Computed values

HfMoO4 (C2/m) by r²SCAN+U → maximum magnetic moment on an individual atom 1.15 μB, volume magnetization μ0M 0.00 T, ferromagnetic stabilization energy relative to the lowest competing magnetic order -4 meV per magnetic atom
La5W2O12 (C2/m) by r²SCAN+U (remark: the magnetic order is undecided) → maximum magnetic moment on an individual atom 0.19 μB, volume magnetization μ0M 0.04 T, ferromagnetic stabilization energy relative to the lowest competing magnetic order 0.0 meV per magnetic atom
tetragonal lithium iron arsenide LiFeAs (P4/nmm) by r2SCAN → maximum magnetic moment on an individual atom 2.82 μB, volume magnetization μ0M 0.00 T, absolute spin polarisation at the Fermi level 0.00 %, ferromagnetic stabilization energy relative to the lowest competing magnetic order -124.4 meV per magnetic atom
V3MoC4 (P63/mmc) by r2SCAN (remark: the magnetic order is undecided) → maximum magnetic moment on an individual atom 0.19 μB, volume magnetization μ0M 0.06 T, absolute spin polarisation at the Fermi level 42 %, ferromagnetic stabilization energy relative to the lowest competing magnetic order 1 meV per magnetic atom
tetragonal Ba2SrFeMo2O9 (P4mm) by r2SCAN → maximum magnetic moment on an individual atom 3.69 μB, volume magnetization μ0M 0.00 T, absolute spin polarisation at the Fermi level 0.00 %, ferromagnetic stabilization energy relative to the lowest competing magnetic order -91.7 meV per magnetic atom
tetragonal strontium titanium vanadium oxide Sr2TiVO6 (I4/mmm) by r²SCAN+U → maximum magnetic moment on an individual atom 0.75 μB, volume magnetization μ0M 0.00 T, ferromagnetic stabilization energy relative to the lowest competing magnetic order -18 meV per magnetic atom
tetragonal protactinium manganese carbide PaMnC2 (P4/nmm) by PBEsol → maximum magnetic moment on an individual atom 1.39 μB, volume magnetization μ0M 0.40 T, absolute spin polarisation at the Fermi level 50 %, ferromagnetic stabilization energy relative to the lowest competing magnetic order 12 meV per magnetic atom
orthorhombic tantalum vanadium boride Ta3VB8 (Fmmm) by r2SCAN → maximum magnetic moment on an individual atom 0.92 μB, volume magnetization μ0M 0.10 T, absolute spin polarisation at the Fermi level 11 %, ferromagnetic stabilization energy relative to the lowest competing magnetic order 8.5 meV per magnetic atom
orthorhombic zirconium copper aluminum telluride Zr5CuAlTe2 (Cmc21) by r²SCAN+rVV10 (remark: the magnetic order is undecided) → maximum magnetic moment on an individual atom 0.13 μB, volume magnetization μ0M 0.04 T, absolute spin polarisation at the Fermi level 13 %, ferromagnetic stabilization energy relative to the lowest competing magnetic order 1 meV per magnetic atom
Sc3CoC4 (Immm) by r2SCAN (remark: the magnetic order is undecided) → maximum magnetic moment on an individual atom 0.60 μB, volume magnetization μ0M 0.00 T, absolute spin polarisation at the Fermi level 0.00 %, ferromagnetic stabilization energy relative to the lowest competing magnetic order -7.2 meV per magnetic atom
hexagonal manganese iron germanide Mn3Fe3Ge2 (P-6m2) by r2SCAN → maximum magnetic moment on an individual atom 3.56 μB, volume magnetization μ0M 1.20 T, absolute spin polarisation at the Fermi level 26 %, ferromagnetic stabilization energy relative to the lowest competing magnetic order -12 meV per magnetic atom
BeMoOF4 (P4/n) by r²SCAN+U+rVV10 (remark: the magnetic order is undecided) → maximum magnetic moment on an individual atom 1.55 μB, volume magnetization μ0M 0.29 T, ferromagnetic stabilization energy relative to the lowest competing magnetic order 0.1 meV per magnetic atom